Computed values

We ran r²SCAN on intermetallic NbWMo4 [Cmm2, orthorhombic] (remark: without LO-TO splitting) and found that its highest zone-center phonon frequency is 258 cm-1. When InGaNAs [R3m, rhombohedral] is calculated with GGA-PBEsol (remark: without LO-TO splitting), the highest zone-center phonon frequency is 553 cm-1. We ran HSE06 on the zirconium indium silicide ZrIn2Si [I4/mmm, tetragonal] (remark: without LO-TO splitting) and found that its highest zone-center phonon frequency is 237 cm-1. We ran r²SCAN on intermetallic MnAlPb [I4mm, tetragonal] (remark: doubtful: it relaxed to a cell whose proportions differ from the given one's by over 8%; without LO-TO splitting) and found that its highest zone-center phonon frequency is 227 cm-1. When the yttrium gallium germanide YGa2Ge2 [P-3m1, trigonal] is calculated with MACE-MPA-0 (machine-learned potential) (remark: without LO-TO splitting), the highest zone-center phonon frequency is 183 cm-1. When La2Cr2O3S2 [I4/mmm, tetragonal] is calculated with r²SCAN (remark: not the ground state; without LO-TO splitting), the highest zone-center phonon frequency is 472 cm-1. We ran PET-OMat-S+D3(BJ) (machine-learned potential) on chalcopyrite ZnSnAs2 [I-42d] (-0.8% uniaxial strain along [001]) (remark: without LO-TO splitting) and found that its highest zone-center phonon frequency is 242 cm-1. We ran GGA-PBEsol on CuAgIn2Se2Te2 [P1, triclinic] (remark: without LO-TO splitting) and found that its highest zone-center phonon frequency is 201 cm-1. When intermetallic HfZr2Rh [P4/mmm, tetragonal] is calculated with r²SCAN (remark: without LO-TO splitting), the highest zone-center phonon frequency is 199 cm-1. We ran GGA-PBEsol on RbPbSbCl6 [P312, trigonal] (remark: without LO-TO splitting) and found that its highest zone-center phonon frequency is 240 cm-1. We ran PET-OMAD-S (machine-learned potential) on Ag8CuNi [Cmmm] (remark: without LO-TO splitting) and found that its highest zone-center phonon frequency is 211 cm-1. We ran GGA-PBEsol on CaVZnF6 [P312] (+1.2% biaxial strain in the (0001) plane) (remark: without LO-TO splitting) and found that its highest zone-center phonon frequency is 436 cm-1.